Calculated properties

At the B3LYP-D4/C-PCM level, the second transition state in the aqueous cleavage of the Si-O bond of Si(CH3)(OH)2-OSiH3 (a cluster model of a low-k organosilicate) by F⁻ (1 further explicit water, etchant at 1 mol/L, associative path; at this point: Si-O breaks) shows a Si(central)–O(leaving) bond length of 2.446 Å and an imag. freq. (abs. value) of 101 cm-1.
According to B3LYP-D4/C-PCM, the third intermediate in the aqueous cleavage of the Si-O bond of SiF3-OSiH3 (a cluster model of SiO2) by acetic acid (3 further explicit waters, etchant at 1 mol/L, associative path; at this point: adduct) has a Si(central)–O(leaving) bond length of 1.895 Å.